Simulation summary

| compound | symmetry | system | method | remark | result | measured |
|---|---|---|---|---|---|---|
| NbTi3Si4 | Pmmm | - | PBEsol | - | ΔE<sub>f</sub> -0.56 eV atom⁻¹ | - |
| Bi<sub>2</sub>CuMg<sub>4</sub>Sb<sub>3</sub> | Pm | - | PET-OMAD-S (machine-learned potential) | - | incompressibility 32 GPa | - |
| InB<sub>5</sub>N<sub>6</sub> | P-62m | - | revTPSS | - | calculated lowest direct bandgap 3.295 eV | - |
| ScN | Fm-3m | - | r2SCAN | - | Voigt–Reuss–Hill shear modulus 168.9 GPa; Young's modulus (Voigt–Reuss–Hill average) 401.3 GPa; elastic tensor component C<sub>11</sub> 422.1 GPa; elastic tensor component C<sub>12</sub> 110.6 GPa; elastic tensor component C<sub>44</sub> 178.2 GPa | - |
| BaLiH<sub>3</sub> | Pm-3m | - | vdW-DF-cx | - | ΔE<sub>f</sub> -0.69 eV atom⁻¹ | - |
| ZrGeSi | F222 | - | r2SCAN+rVV10 | - | ΔE<sub>f</sub> -0.56 eV atom⁻¹ | - |
| PdVTe<sub>2</sub>S<sub>2</sub> | P2/m | - | r2SCAN+rVV10 | - | density of states within about 0.2 eV of the Fermi energy 0.604 states/eV per atom | - |
| cuprite (Cu<sub>2</sub>O) | - | +2.4% biaxial strain in the (110) plane | r2SCAN | - | calculated band gap 0.66 eV | unstrained Cu2O (cuprite, Pn-3m): band gap = 2.17 eV |
| TaTe<sub>2</sub> | - | two-dimensional structure, +4.5% biaxial strain in its plane | LDA | without LO-TO splitting | maximum zone-center phonon frequency (no LO-TO splitting) 189 cm^-1 | - |
| WTi3O8 | C2/m | +2% biaxial strain in the (001) plane, other dimensions held | r2SCAN | doubtful: the average over energy may be far from the value at the Fermi level itself, and can even change the other way | density of states within about 0.4 eV of the Fermi energy 0.380 states/eV per atom; near-E<sub>F</sub> spin polarization 66.22 % | - |
| H<sub>2</sub>ZrTeO<sub>6</sub> | R-3 | at 4 GPa | r2SCAN | - | average volume per atom 9.0 Å³ per atom | - |
| Li2TaNbO6 | R-3 | -1% biaxial strain in the (0001) plane | PBE0@PBE | - | calculated band gap 5.52 eV | - |